DFT results

[PW91] low-temperature Ni₃Sn₂, (001) face, 8.2 Å film: density of states within about 0.2 eV of the Fermi level = 0.764 states/eV per atom
[WC] hexagonal KCaCO₃F (P6̄m2), (112̄0) face, 10.3 Å film: electron affinity = 1.06 eV
[PW91] rutile-type VF₂: largest spin moment on one atom = 2.595 μB
[DFT-HSE06] Sn, (111) film, about 8 Å thick, with Ge for the outermost Sn (remark: doubtful: this k-mesh is coarse for a metal): work function = 4.10 eV
[DFT-r2SCAN] monoclinic ZrTa₂C₃ (P2/m), neutral Ta vacancy defect (v_Ta) (site 1 of 3), 24-atom cell: density of states within about 0.4 eV of the Fermi level = 0.210 states/eV per atom
[MACE-MPA-0+D3(BJ) (machine-learned potential)] orthorhombic In₂SeS (Pmn2₁): shear modulus (Hill average) = 18.06 GPa, Young's modulus (Hill average) = 47.30 GPa, Poisson's ratio (Hill average) = 0.310, longitudinal speed of sound in a polycrystal = 3.380 km/s, transverse speed of sound in a polycrystal = 1.775 km/s, elastic Debye temperature = 203.0 K
[MACE-MPA-0 (machine-learned potential)] In4Ga2Al2Sb3As5 (Amm2): shear modulus (Hill average) = 22.99 GPa, Young's modulus (Hill average) = 59.98 GPa, highest zone-centre vibration of the computed cell = 305.5 cm⁻¹, energy of mixing from In2GaAlSb4 and In2GaAlAs4 in the Pmm2 structure = 16.23 meV/atom
[DFT-PBEsol] monoclinic GeSiO₄ (P2₁/c), (010) face, 8.6 Å film: surface energy = 1.17 J/m2
[DFT-PBE] PtCuAl3 (P3m1), neutral Pt vacancy, 30-atom cell: density of states within about 0.4 eV of the Fermi level = 0.226 states/eV per atom
[DFT-PBEsol] NbP (I41md), (110) surface, 4.7 Å film: work function = 4.70 eV
[PBEsol+D3] monoclinic Bi₂Sb₂Se₃Te₃ (Pm), nanosheet, 1 layer: cleavage energy = 0.51 J/m2
[DFT (LDA)] cubic MoAl₁₂ (Im3̄), (001) face, 11.3 Å film: calculated band gap = 0.00 eV